{"compound": "cadmium tin zinc oxide (CdSnZn2O4)", "space_group": "Imm2, #44", "method": "rev-vdW-DF2", "formation enthalpy [eV per atom]": -1.14}
{"compound": "scandium titanium bismuth phosphide (ScTi3Bi2P2)", "space_group": "P3m1, #156", "system": "P3m1 configuration, 26% heteroatomic pairs", "method": "HSE06", "remark": "doubtful: it includes the strain energy of another functional's geometry", "formation enthalpy [eV per atom]": -0.93}
{"compound": "cobalt germanide (Co8Ge)", "space_group": "I4/mmm, #139", "method": "PBEsol", "formation enthalpy [eV per atom]": -0.05}
{"compound": "ZrPb", "space_group": "Cmcm", "method": "LDA", "remark": "doubtful: it includes the strain energy of another functional's geometry", "formation enthalpy [eV per atom]": -0.20}
{"compound": "manganese zinc gallium carbide (Mn4ZnGaC2)", "space_group": "P-6m2, #187", "method": "BEEF-vdW", "formation enthalpy [eV per atom]": -0.14}
{"compound": "Mg4Sn3GeAs8", "space_group": "P1, #1", "method": "PBEsol", "formation enthalpy [eV per atom]": -0.25}
{"compound": "MgY3Sn2 intermetallic", "space_group": "P4/mmm, #123", "method": "r²SCAN+rVV10", "remark": "doubtful: it includes the strain energy of another functional's geometry", "formation enthalpy [eV per atom]": -0.55}
{"compound": "tungsten molybdenum sulfide (WMoS4)", "space_group": "Cmm2, #35", "method": "r²SCAN+D3(BJ)", "formation enthalpy [eV per atom]": -1.01}
{"compound": "lead mercury sulfide (Pb3Hg5S8)", "space_group": "P3m1, #156", "method": "GAM", "remark": "doubtful: it includes the strain energy of another functional's geometry", "formation enthalpy [eV per atom]": -0.07}
{"compound": "LaCoSn6 intermetallic", "space_group": "P4/mmm, #123", "method": "r2SCAN", "formation enthalpy [eV per atom]": -0.05}
{"compound": "Cs4Ag2AsSb", "space_group": "Amm2, #38", "method": "PET-OMat-S (machine-learned potential)", "formation enthalpy [eV per atom]": -0.39}
{"compound": "uranium osmium boride (UOsB4)", "space_group": "Cmmm, #65", "method": "HSE06", "remark": "doubtful: it includes the strain energy of another functional's geometry", "formation enthalpy [eV per atom]": -0.57}
{"compound": "Pt7Co intermetallic", "space_group": "Fm-3m, #225", "method": "mBEEF", "remark": "doubtful: it includes the strain energy of another functional's geometry", "formation enthalpy [eV per atom]": -0.06}
{"compound": "LiCuHgSnTe4", "space_group": "I-4, #82", "method": "r2SCAN", "formation enthalpy [eV per atom]": -0.39}
{"compound": "Cu3AsTe4", "space_group": "I-42m", "method": "SOGGA", "formation enthalpy [eV per atom]": 0.03}
{"compound": "cadmium zinc telluride (Cd3Zn2Te5)", "space_group": "R3m, #160", "method": "r2SCAN", "formation enthalpy [eV per atom]": -0.54}
{"compound": "vanadium platinum sulfide (VPt2S6)", "space_group": "R-3, #148", "system": "ferromagnetic", "method": "mBEEF", "remark": "doubtful: it includes the strain energy of another functional's geometry", "formation enthalpy [eV per atom]": -0.46}
{"compound": "Ba4Zn6TlSiSn8", "space_group": "I-42m", "method": "PBEsol", "formation enthalpy [eV per atom]": -0.40}
{"compound": "BaSrSc4O8", "space_group": "P-31m", "method": "MACE-MPA-0 (machine-learned potential)", "formation enthalpy [eV per atom]": -3.35}
{"compound": "WTiCo8Al2 intermetallic", "space_group": "P3m1, #156", "method": "PET-OMat-S (machine-learned potential)", "formation enthalpy [eV per atom]": -0.19}
{"compound": "W2Mn3Au intermetallic", "space_group": "P6_3/mmc, #194", "method": "PBEsol", "formation enthalpy [eV per atom]": 0.16}
{"compound": "ScIrCo2 intermetallic", "space_group": "P4/mmm, #123", "method": "RPA@r²SCAN", "remark": "doubtful: a missing or small moment may come from starting with too little spin, or none", "formation enthalpy [eV per atom]": -0.21}
{"compound": "yttrium scandium oxide (Y2Sc2O)", "space_group": "P4/mmm, #123", "method": "r2SCAN", "formation enthalpy [eV per atom]": -1.25}
{"compound": "NaBiSn2O6", "space_group": "Cmm2", "method": "MACE-MPA-0 (machine-learned potential)", "remark": "doubtful", "formation enthalpy [eV per atom]": -1.63}